HSE06 run on alpha2-trititanium aluminide, point defect Ca_Ti, 1 out of 18 finished: calculated E_gap (HOMO-LUMO) = 0.000 eV
PBEsol run on AlBa2SiP (P2_1/m) finished: B0 = 27 GPa
rVV10 run on ordered SnPtS0.5Se3.5 (Cm), free-standing 2D crystal, 1 ML finished: cleavage energy = 0.5 J m⁻²
PBEsol run on lanthanum scandate (P2_1/m), neutral point defect V_La, 30-atom supercell finished: total spin moment ms of the cell = 3 μB, maximum local spin moment = 0.477 μB